## gallium telluride Ga7Te10 (R32), neutral vacancy on the Te sublattice (V_Te) (site 1 of 5), 34-atom supercell
DFT (PBE) results
mean outward NN displacement Δr around the defect: 0.042 Å
largest displacement magnitude among host-lattice atoms: 1.260 Å